Q: What does r2SCAN+rVV10 with HSE06 band edges give for a substitutional iron impurity at the zinc site ($\mathrm{Fe_{Zn}}$) in cubic ordered ZnTe$_{0.25}$Se$_{0.75}$ [P$\bar{4}$3m, #215]?
A: The trap level E$_t$ − E$_v$ (0/+1) is 0.58 eV, the trap depth E$_c$ − E$_t$ (0/+1) is 1.55 eV, the trap level E$_t$ − E$_v$ (−1/0) is 2.06 eV and the trap depth E$_c$ − E$_t$ (−1/0) is 0.07 eV.

Q: What does r2SCAN meta-GGA give for the (100) face of orthorhombic La$_2$NiCuGe$_4$ [Amm2, #38] (top layer LaCuGe$_2$, then LaNiGe$_2$)?
A: The vacuum work function is 3.74 eV.

Task: estimate the DD-RSH-CAM result for an interstitial hydrogen atom ($\mathrm{H_{i}}$) in trigonal Ba$_5$Pt$_2$O$_9$ [P321, #150].
Answer: trap level E$_t$ − E$_v$ (0/+1) 2.80 eV, trap depth E$_c$ − E$_t$ (0/+1) 2.24 eV, trap level E$_t$ − E$_v$ (−1/0) 2.86 eV and trap depth E$_c$ − E$_t$ (−1/0) 2.19 eV

Q: What does r2SCAN meta-GGA give for the (110) face of C15 Laves phase BaPd$_2$ (top layer half a plane of Pd, then BaPd)?
A: The outward relaxation of surface Pd atoms relative to the slab center is -0.23 Å.

Task: estimate the r2SCAN meta-GGA result for the (001) face of orthorhombic NbPd$_2$ [Immm, #71] (top layer Pd, then Nb).
Answer: directionally averaged tensile surface stress 2.3 N/m

Task: estimate the r2SCAN+rVV10 result for a randomly mixed alloy of Ge$_{0.733}$Ru$_{0.267}$Te [R3m, #160] (remark: The cell didn't keep the structure that is given, since its atoms moved up to 1.8 Å from their sites and it was strained by 5%, so its values are those of a distorted form).
Answer: volume 25.1 Å³ per atom

Task: estimate the HSE06 hybrid DFT result for a substitutional aluminum impurity at the zinc site ($\mathrm{Al_{Zn}}$) in tetragonal ordered ZnSe$_{0.5}$S$_{0.5}$ [P$\bar{4}$m2, #115].
Answer: trap level E$_t$ − E$_v$ (0/+1) 2.73 eV and trap depth E$_c$ − E$_t$ (0/+1) 0.03 eV

Q: What does r2SCAN meta-GGA give for the (0001) surface of V6C5 [P3112] (ending in half a plane of C over 3 V)?
A: The vacuum work function is 5.23 eV.

Task: estimate the r2SCAN+rVV10 with HSE06 band edges result for the cadmium vacancy ($\mathrm{V_{Cd}}$) in tetragonal ordered Hg$_{0.5}$Cd$_{0.5}$Te [P$\bar{4}$m2, #115] (at the chemical potential limit most favorable to the defect).
Answer: defect formation energy with E$_F$ halfway between the VBM and CBM 1.00 eV

Q: What does r2SCAN meta-GGA give for the (001) surface of SrIrIn4 [Pmma] (ending in Sr over 2 In)?
A: The outward relaxation of surface Sr atoms relative to the slab center is -0.06 Å.

Task: estimate the RPA+ on r2SCAN's orbitals result for chromium hopping between interstitial positions in wurtzite zinc oxide (triply positive, unpaired electrons: 3) (remark: this method missed its lab check).
Answer: barrier height for (0 0 1) in-plane migration 1.40 eV

Q: What does r2SCAN with HSE06 band edges give for a substitutional potassium impurity at the gallium site ($\mathrm{K_{Ga}}$) in zinc-blende gallium arsenide (at the chemical potential limit most favorable to the defect) (remark: further charges may be stable)?
A: The defect formation energy with E$_F$ halfway between the VBM and CBM is 3.69 eV.

Q: What does r2SCAN with HSE06 band edges give for Sc on Ta's site in ScTaO4 [Pnc2] (in the growth that favours it most)?
A: The defect formation energy of the +2 charge state for E$_F$ at the valence band edge is 1.95 eV, the defect formation energy of the +1 charge state for E$_F$ at the valence band edge is 2.72 eV, the defect formation energy of the -1 charge state for E$_F$ at the valence band edge is 4.42 eV and the defect formation energy of the -2 charge state for E$_F$ at the valence band edge is 5.78 eV.

Q: What does HSE06 hybrid DFT give for the (20$\bar{1}$) face of monoclinic SRO [Cm, #8] (top layer SrO, then 2 O, from the bulk band edges)?
A: The E$_{vac}$ − E$_{VBM}$ is 4.97 eV.

Task: estimate the r2SCAN meta-GGA result for the (100) surface of Mg2NiRh5B2 [P4/mbm] (ending in Rh over Mg).
Answer: outward relaxation of surface Rh atoms relative to the slab center -0.13 Å

Task: estimate the HSE06 hybrid DFT result for C on O's site next to Mg on Zr's site in monoclinic ZrO2 [P21/c].
Answer: metastable trap level E$_t$ − E$_v$ (0/+1) 3.55 eV, metastable trap depth E$_c$ − E$_t$ (0/+1) 1.66 eV, metastable trap level E$_t$ − E$_v$ (−1/0) 3.73 eV, metastable trap depth E$_c$ − E$_t$ (−1/0) 1.47 eV, metastable trap level E$_t$ − E$_v$ (−2/−1) 3.54 eV and metastable trap depth E$_c$ − E$_t$ (−2/−1) 1.67 eV

Q: What does r2SCAN meta-GGA give for the (001) face of orthorhombic Sc$_4$C$_2$As [Cmcm, #63] (top layer half a plane of ScAs, then Sc)?
A: The directionally averaged tensile surface stress is 0.5 N/m.

Task: estimate the r2SCAN meta-GGA result for a neutral Sr vacancy in Sr3P3N7 [P2/c] (site 2e at 0 0.04 0.25, Sr-rich).
Answer: formation energy before relaxation 7.49 eV

Q: What does HSE06 hybrid DFT give for the lutetium self-interstitial ($\mathrm{Lu_{i}}$) in rhombohedral RbLuO$_2$ [R$\bar{3}$m, #166]?
A: The trap level E$_t$ − E$_v$ (+1/+3) is 3.31 eV and the trap depth E$_c$ − E$_t$ (+1/+3) is 1.71 eV.

Task: estimate the r2SCAN with HSE06 band edges result for an interstitial hydrogen atom ($\mathrm{H_{i}}$) in ullmannite-type BiIrS.
Answer: trap level E$_t$ − E$_v$ (0/+1) 1.39 eV and trap depth E$_c$ − E$_t$ (0/+1) 0.01 eV

Q: What does HSE06 hybrid DFT give for Al migration by the vacancy mechanism in ZnTe [F-43m] (zinc-blende, on Zn's site, paired with a vacancy of Zn, charge -1)?
A: The 3D migration barrier is 1.51 eV and the highest transition-state energy among solute hops is 1.51 eV.

Q: What does HSE06 hybrid DFT give for an interstitial hydrogen atom ($\mathrm{H_{i}}$) in tetragonal CuHg$_2$AlSe$_4$ [I$\bar{4}$, #82]?
A: The trap level E$_t$ − E$_v$ (0/+1) is 0.87 eV and the trap depth E$_c$ − E$_t$ (0/+1) is 0.00 eV.

Task: estimate the r2SCAN meta-GGA result for the (110) face of antiperovskite MgCo$_3$C (top layer half a plane of Co, then MgCoC).
Answer: vacuum work function 4.35 eV

Task: estimate the r2SCAN meta-GGA result for a randomly mixed alloy of Cu$_{1.917}$Ag$_{1.083}$PSe$_4$ [Pmn2$_1$, #31].
Answer: mixing enthalpy 15.6 meV atom⁻¹, symmetric Margules parameter W 0.181 eV per shared site, mass per unit volume 5.56 g/cc and (V − V$_{Vegard}$)/V$_{Vegard}$ 0.3 %